First-principles data

compound & space group & method & volume [Å³ per atom] \\
\hline
CuMgHg$_2$GaTe$_5$ & C2, No. 5 & DFT (r2SCAN) & 32 \\